Na<sub>3</sub>SmDy<sub>2</sub>Se<sub>6</sub> [C2/m] by r²SCAN+rVV10 → mean electron mass 0.49 m_e
LaAgTeS [R-3m] by r²SCAN+rVV10 → mean electron mass 0.96 m_e
La<sub>5</sub>Cu<sub>5</sub>O<sub>13</sub> [P4/m] by HSE06 → mean electron mass 1.10 m_e
gamma-trititanium pentoxide [C2/c] by HSE06 → mean electron mass 2.40 m_e
Ba(IO<sub>3</sub>)<sub>2</sub>·H<sub>2</sub>O [C2/c] by r2SCAN → mean electron mass 1.10 m_e
BaCaMnS<sub>3</sub> [Pnma] by r2SCAN → mean electron mass 0.71 m_e
SrCaAg<sub>2</sub>Br<sub>6</sub> [R3] by r²SCAN+rVV10 → mean electron mass 0.36 m_e
AsOF [Pna2<sub>1</sub>] by r²SCAN+rVV10 → mean electron mass 1.50 m_e
AgZrO(AsO4) [C2/c] by r2SCAN → mean electron mass 0.49 m_e
Tl<sub>2</sub>CuNbS<sub>4</sub> [Fddd] by r²SCAN+rVV10 → mean electron mass 0.88 m_e
NaTl2InF6 [Fm-3m] by r2SCAN → mean electron mass 0.56 m_e
C<sub>9</sub>H<sub>10</sub>N<sub>2</sub>S<sub>2</sub> [P-1] by r²SCAN+rVV10 → mean electron mass 3.20 m_e
Hg<sub>2</sub>AsCl [Pmma] by r²SCAN+rVV10 → mean electron mass 0.11 m_e
RbK3(TeO3)2 [P321] by r2SCAN → mean electron mass 1.20 m_e
Tl<sub>4</sub>HgBr<sub>6</sub> [P4/mnc] by r²SCAN+rVV10 → mean electron mass 0.60 m_e
C13H11N3O2Os [P-1] by r²SCAN+rVV10 → mean electron mass 5.20 m_e
C<sub>13</sub>H<sub>10</sub>Br<sub>2</sub>N<sub>2</sub>O [C2/c] by r²SCAN+rVV10 → mean electron mass 2.30 m_e
InPTe<sub>4</sub> [P-42c] by r²SCAN+rVV10 → mean electron mass 0.51 m_e
Y<sub>3</sub>RhO<sub>6</sub> [R-3] by r2SCAN → mean electron mass 4.50 m_e
Cs3DyF6 [C2/m] by r2SCAN → mean electron mass 0.50 m_e
GeSbP [Pm] by r²SCAN+rVV10 → mean electron mass 0.36 m_e
Li<sub>5</sub>OsO<sub>5</sub> [C2/m] by r2SCAN → mean electron mass 1.80 m_e
RuMo2Se4 [P-1] by r2SCAN → mean electron mass 1.00 m_e
K2TaH7 [C2/c] by r2SCAN → mean electron mass 1.50 m_e